the surface reaction RuH$_2$(PF$_3$)$_3$_ads → RuH$_2$(PF$_3$)$_2$_ads + PF$_3$_ads over Ru(0001) was studied in harmonic transition-state theory on r2SCAN+rVV10//rev-vdW-DF2 (remark: the same calculation in rev-vdW-DF2 missed its lab check on barriers; an earlier saddle may be higher), where its log10 of the forward rate constant in s⁻¹ at 200 °C equals 10.9, its log10 of the forward rate constant in s⁻¹ at 300 °C equals 11.2 and its log10 of the forward rate constant in s⁻¹ at 400 °C equals 11.4. C$_2$H$_4$_ad → 2 CH$_2$_ad on Mo(110) was studied in harmonic transition-state theory on rev-vdW-DF2 (remark: this method missed its lab check on barriers), where its log10 of the forward rate constant in s⁻¹ at 200 °C equals 4.5, its log10 of the forward rate constant in s⁻¹ at 300 °C equals 6.1, its log10 of the forward rate constant in s⁻¹ at 400 °C equals 7.2, its log10(k$_{rev}$/s⁻¹) at 300 °C, per site at unit coverages equals 2.4 and its log₁₀ of the surface reaction probability per collision from the gas phase at 300 °C equals 0.0.